Calculated properties

- ordered BaHf0.5Zr0.5O3 (Fm-3m): G0W0 from r2SCAN computed Eg,dir − Eg (G0W0, no excitonic effects) 0.00 eV
- KTcCl3 (potassium technetium chloride) (C2/c): G0W0 from r2SCAN computed Eg,dir − Eg (G0W0, no excitonic effects) 0.00 eV
- Na4P2Se6 (Cmce): G0W0 from r2SCAN computed Eg,dir − Eg (G0W0, no excitonic effects) 0.09 eV
- phenakite-type BeF4Li2: G0W0 from r2SCAN computed Eg,dir − Eg (G0W0, no excitonic effects) 0.00 eV